First-principles data

Crystal & Space group & System & Functional & Remark & Si 2p E_B(defective) − E_B(pristine) in the initial-state picture for an atom 4.4 Å from the defect centre [eV] & Si 2p E_B(defective) − E_B(pristine) in the initial-state picture for an atom 5.2 Å from the defect centre [eV] \\
\hline
β-silicon nitride & P6_3/m, No. 176 & Vac_N-P_Si pair, 0 charge state, on the nitrogen site with 3 silicon neighbors between 1.73 and 1.74 Å & DFT (r2SCAN) & such values missed their lab check; the frozen core may make Si's shifts 10 to 20% too large & -0.25 & -0.27 \\